[r²SCAN] ordered Ba0.5Sr1.5Si in Pmc2_1: second-order elastic constant C11 = 55.0 GPa, second-order elastic constant C12 = 22.3 GPa, second-order elastic constant C13 = 16.1 GPa, second-order elastic constant C22 = 52.9 GPa, second-order elastic constant C23 = 20.1 GPa, second-order elastic constant C33 = 45.2 GPa
[r2SCAN+rVV10] BiSbTe3 in P2_1/m: second-order elastic constant C44 = 17.6 GPa, second-order elastic constant C55 = 11.4 GPa, second-order elastic constant C66 = 11.2 GPa, second-order elastic constant C15 = 0.4 GPa, second-order elastic constant C25 = 0.9 GPa, second-order elastic constant C35 = 4.8 GPa
[r²SCAN] La2NiPdCu in P21/m: second-order elastic constant C46 = 0.3 GPa
[r²SCAN] MoZrSc2O8 in Cmmm: second-order elastic constant C11 = 458 GPa, second-order elastic constant C12 = 31.9 GPa, second-order elastic constant C13 = 138 GPa, second-order elastic constant C22 = 318 GPa, second-order elastic constant C23 = 123 GPa, second-order elastic constant C33 = 444 GPa
[r²SCAN] Ti3W in Fm-3m: second-order elastic constant C11 = 191 GPa, second-order elastic constant C12 = 134 GPa, second-order elastic constant C44 = 8.5 GPa
[r²SCAN] Zn4Ca3Si4 in Immm: second-order elastic constant C44 = 43.0 GPa, second-order elastic constant C55 = 65.3 GPa, second-order elastic constant C66 = 37.2 GPa
[r2SCAN+rVV10] AlBa2SiP in P2_1/m: second-order elastic constant C46 = -2.9 GPa
[r²SCAN] Zn2Mg4Ba in Cmmm: second-order elastic constant C44 = 32.4 GPa, second-order elastic constant C55 = 22.2 GPa, second-order elastic constant C66 = 33.1 GPa